formula, symmetry, theory, bulk modulus K [GPa]
MnBe, P63/mmc, r2SCAN, 97
TlLuZr3S8, R-3m, r2SCAN+rVV10, 27